Calculated properties

1. gas-phase dissociative electron attachment e⁻ + MnCp(CO)(N2) → Mn(CO)(N2) + Cp⁻: B2GP-PLYP-D3(BJ)//ωB97X-D3(BJ) (remark: not checked against measurements; a ground state's spin is unsure; spin-contaminated) thermochemical onset at 0 K 1.57 eV
2. anatase (titanium(IV) oxide), vanadium incorporated on the Ti sublattice, charge 0, spin 1/2, about Cs symmetry, nucleus: Ti with 6 O at 1.90 to 1.99 Å, 3.77 Å from the atom with the most spin, mean of 2 alike: r²SCAN on HSE06 geometries (remark: not checked against measurements) ⁴⁷Ti quadrupolar coupling constant 7.23 MHz
3. N on Si's site near the interface of pseudomorphic Si0.5Ge0.5 on Si(001), 3.1 Å deep in Si, measured from interface 1: HISS (remark: one site in one model; shallow levels aren't counted) equilibrium trap charge state with the Fermi level at E_v of Si0.5Ge0.5 0.00 e, stable charge state for the Fermi level at the Si0.5Ge0.5 conduction band minimum -1 e
4. adsorbed Al(iPr-amd)(CH3)2 on NiAl(100) with Al termination, iPr-amd: N,N'-diisopropylacetamidinate: optB88-vdW//rev-vdW-DF2 (remark: the same calculation in rev-vdW-DF2 missed its lab check; some starts fell apart, so it may be short-lived) surface binding energy of the adsorbate, E_b (negative if bound) -2.34 eV, formation energy referenced to solid Al and gas-phase CH4, NH3 and H2 4.02 eV
5. an adlayer of atomic Cl on Al-terminated Ni2Al3(10-11), 1.21 nm² cell: rev-vdW-DF2 work function at a coverage of 8.3 per nm² 5.45 eV, mean Bader charge per adsorbate at 8.3 per nm² -0.81 e, work function at a coverage of 9.9 per nm² 5.21 eV, mean Bader charge per adsorbate at 9.9 per nm² -0.82 e, work function at a coverage of 10.8 per nm² 5.68 eV, mean Bader charge per adsorbate at 10.8 per nm² -0.80 e
6. gold dialuminide (Fm-3m, no. 225), Na diffusing by the vacancy mechanism, substitutional on the Al site, paired with an Al vacancy, chemical potentials limited by the elemental phases or spontaneous vacancy formation, competing compounds neglected: optB86b-vdW on r²SCAN geometries (remark: the same calculation in r2SCAN missed its lab check; diffusion in real samples may be far faster) Q with thermal equilibrium vacancies (Au-rich limit) 1.78 eV, Q with thermal equilibrium vacancies (Al-rich limit) 2.44 eV
7. InN(10-10) clean surface, reaction GaCl3(g) → GaCl2* + Cl* (dissociative adsorption; GaCl2 goes to the In atom and Cl to the N atom) at two top atoms that face each other across a trough (bare In and bare N), 1.61 nm² supercell: r²SCAN+rVV10 (remark: this method missed its lab check on barriers; a carrier lies partly on the slab's underside) activation barrier relative to the adsorbed state 2.47 eV, TS energy vs. separated reactants -1.14 eV, reverse barrier 0.07 eV
8. hydroxyl-terminated β-Ga2O3(010), 5.8 terminal OH and 5.8 bridging OH per nm², reaction O-GaCl2* + H2O → O-GaCl(OH)* + HCl (co-reactant's ligand exchange; following O-H* + GaCl3 → O-GaCl2* + HCl; the grafted Ga is bonded to one O and two OH of the surface), 1.37 nm² supercell: transition-state theory on RPBE//r²SCAN+rVV10 (remark: r2SCAN+rVV10 missed its lab check on barriers; the barrier may be largely the molecule's release from another site; the saddle may be that of another motion) common logarithm of the barrier-crossing frequency per free site, in s⁻¹, from the gas at 1 Torr and 100 °C -10.6, common logarithm of the barrier-crossing frequency per free site, in s⁻¹, from the gas at 1 Torr and 200 °C -8.1, common logarithm of the barrier-crossing frequency per free site, in s⁻¹, from the gas at 1 Torr and 300 °C -6.5, common logarithm of the barrier-crossing frequency per free site, in s⁻¹, from the gas at 1 Torr and 400 °C -5.3
9. hexagonal La2O3(0001) hydroxylated to 10.0 OH groups per nm², band of the O-H stretch of weakly hydrogen-bonded OH bonded to three La (the lower in wavenumber of 2 such; one mode per cell) at the reacting site before the step O-H* + MoO2Cl2 → O-MoO2Cl* + HCl, 1.2 nm² surface cell: DFT (PBEsol) (remark: not checked against measurements; one of several forms of this termination) infrared intensity I_⊥ (per cell, field perpendicular to the surface plane) 4.6 km/mol
10. clean (110)-oriented In0.5Ga0.5As surface, S atom (bonded to H and C, and to Ga of the surface) of intact adsorbed EtSH, coverage = 0.69/nm2: r²SCAN+rVV10 (remark: the alloy is an ordered stand-in) d(S–H) 1.37 Å, d(S–C) 1.83 Å, length of the S-Ga bond to the substrate 2.50 Å, Δz above the uppermost heavy atom of the adsorbate-free surface 1.6 Å
11. 4H-SiC (P63mc), Sc on Si's site next to interstitial C, 4H polytype, charge 0, Cs symmetry, local vibrational mode: the only one, mainly a stretch of C-C: r2SCAN meta-GGA Δω_harm (¹²C→¹³C at defect C) -34.7 1/cm, ¹²C→¹³C isotope shift of the harmonic frequency for one C atom 1.30 Å from the defect's C -29.5 1/cm
12. substitutional H on an O site in amorphous indium tungsten oxide (In/W = 5/1), mean over sites, E_F = E_CBM, vs. ½O2 and ½H2: HISS (remark: a learned potential made the glass; not checked against measurements; single trapped electrons weren't searched, and may be lower in hybrids; some of its traps are shallow in r2SCAN, and may ionise in a larger cell) formation energy at charge -1 4.11 eV